{"formula": "tin indium oxide (SnInO4)", "sg": "I-4m2", "case": "-3.6% biaxial strain in the (110) plane", "xc": "DFT-r2SCAN", "strain perpendicular to the (110) plane [%]": 4.952}
{"formula": "D8m W5Si3", "case": "+0.8% biaxial strain in the (110) plane", "xc": "DFT-r2SCAN", "strain perpendicular to the (110) plane [%]": -0.555}
{"formula": "V3Ru2", "sg": "P4/mmm", "case": "+2% biaxial strain in the (110) plane", "xc": "DFT-r2SCAN", "strain perpendicular to the (110) plane [%]": -1.917}
{"formula": "zinc indium antimonide (Zn2InSb2)", "sg": "I4/mmm", "case": "+2.4% biaxial strain in the (110) plane", "xc": "DFT-r2SCAN", "strain perpendicular to the (110) plane [%]": -2.815}
{"formula": "PbGe3", "sg": "P-4m2", "case": "+1% biaxial strain in the (110) plane", "xc": "DFT-r2SCAN", "strain perpendicular to the (110) plane [%]": -0.897}
{"formula": "rutile MoO2", "sg": "P42/mnm", "case": "+1.5% biaxial strain in the (110) plane", "xc": "DFT-r2SCAN", "strain perpendicular to the (110) plane [%]": -0.719}
{"formula": "intermetallic Mn2Co5Pt", "sg": "P4mm", "case": "+2% biaxial strain in the (110) plane", "xc": "DFT-PBEsol", "strain perpendicular to the (110) plane [%]": -1.793}
{"formula": "intermetallic TiAu2", "sg": "I4/mmm", "case": "-1.5% biaxial strain in the (110) plane", "xc": "DFT-PBEsol", "strain perpendicular to the (110) plane [%]": 0.914}
{"formula": "C5 Cu1 Fe1 N6 O1", "sg": "I4mm", "case": "-0.8% biaxial strain in the (110) plane", "xc": "DFT-r2SCAN", "strain perpendicular to the (110) plane [%]": 0.248}
{"formula": "Nb7Sn", "sg": "I4/mmm", "case": "+2.4% biaxial strain in the (110) plane", "xc": "DFT-r2SCAN", "strain perpendicular to the (110) plane [%]": -2.884}
{"formula": "intermetallic Ti4FeAu3", "sg": "P4/mmm", "case": "+1.5% biaxial strain in the (110) plane", "xc": "DFT-r2SCAN", "strain perpendicular to the (110) plane [%]": -1.898}
{"formula": "ordered Cd0.5Zn0.5S", "sg": "P-4m2", "case": "+1.6% biaxial strain in the (110) plane", "xc": "DFT-PBEsol", "strain perpendicular to the (110) plane [%]": -2.240}
{"formula": "ordered Ta0.5Nb0.5Zn2Tl", "sg": "P4/mmm", "case": "-0.5% biaxial strain in the (110) plane", "xc": "DFT-r2SCAN", "strain perpendicular to the (110) plane [%]": 0.369}
{"formula": "TmMn2Ge2", "sg": "I4/mmm", "case": "-1.5% biaxial strain in the (110) plane", "xc": "DFT-PBEsol", "strain perpendicular to the (110) plane [%]": 0.814}
{"formula": "MnPd8", "sg": "I4/mmm", "case": "-1% biaxial strain in the (110) plane", "xc": "DFT-r2SCAN", "strain perpendicular to the (110) plane [%]": 1.360}
{"formula": "intermetallic ZrPd2Cu", "sg": "I4/mmm", "case": "-4.5% biaxial strain in the (110) plane", "xc": "DFT-r2SCAN", "strain perpendicular to the (110) plane [%]": 4.724}
{"formula": "antiferrodistortive SrTiO3", "case": "-0.75% biaxial strain in the (110) plane", "xc": "DFT-HSE06", "strain perpendicular to the (110) plane [%]": 0.504}
{"formula": "intermetallic AgPtAu6", "sg": "I4/mmm", "case": "+1.5% biaxial strain in the (110) plane", "xc": "DFT-r2SCAN", "strain perpendicular to the (110) plane [%]": -2.253}
{"formula": "B11 TiAu", "sg": "P4/nmm", "case": "-1.5% biaxial strain in the (110) plane", "xc": "DFT-r2SCAN", "strain perpendicular to the (110) plane [%]": 0.989}
{"formula": "Nb6MoPd", "sg": "I4/mmm", "case": "-1.5% biaxial strain in the (110) plane", "xc": "DFT-r2SCAN", "strain perpendicular to the (110) plane [%]": 1.687}
{"formula": "intermetallic MgLa3Ce3Sn", "sg": "P-4m2", "case": "+2% biaxial strain in the (110) plane", "xc": "DFT-PBEsol", "strain perpendicular to the (110) plane [%]": -1.061}
{"formula": "intermetallic MgPd4Ag4", "sg": "I4/mmm", "case": "+3% biaxial strain in the (110) plane", "xc": "DFT-r2SCAN", "strain perpendicular to the (110) plane [%]": -4.416}
{"formula": "intermetallic Pt4Ag3Sn", "sg": "I4/mmm", "case": "-1.2% biaxial strain in the (110) plane", "xc": "DFT-r2SCAN", "strain perpendicular to the (110) plane [%]": 1.417}
{"formula": "lithium calcium zirconium arsenide (Li2CaZrAs4)", "sg": "P4mm", "case": "+1.5% biaxial strain in the (110) plane", "xc": "DFT-r2SCAN", "strain perpendicular to the (110) plane [%]": -0.853}